crystal, symmetry, system, method, remark, highest zone-center phonon frequency [cm⁻¹]
AlCoPt, "P-62m, hexagonal", -, MACE-MPA-0 (machine-learned potential), without LO-TO splitting, 410
LuAu2, P6/mmm, +3.6% uniaxial strain along [0001], HSE06, without LO-TO splitting, 154
CNSi2Zr4, "P-3m1, trigonal", -, MACE-MPA-0 (machine-learned potential), without LO-TO splitting, 460
As2CdLi2Mg, "P-4m2, tetragonal", -, MACE-MPA-0+D3(BJ) (machine-learned potential), without LO-TO splitting, 345
Cu2Pb4VZr, "P4mm, tetragonal", -, PBEsol, without LO-TO splitting, 166
AgAuCuIn, "F-43m, cubic", -, MACE-MPA-0 (machine-learned potential), without LO-TO splitting, 148
NiSiV, "P-62m, hexagonal", -, SevenNet-l3i5 (machine-learned potential), not the ground state; without LO-TO splitting, 444
N2SeTi2, "P63/mmc, hexagonal", -, SevenNet-l3i5 (machine-learned potential), without LO-TO splitting, 565